DFT results

formula, symmetry, theory, remark, result
InGaSSe, R3m, MGGAC, -, computed E_gap 1.8 eV
Nb2S5, P21/m, r2SCAN+D3(BJ), doubtful, effective mass of electrons 0.47 m_e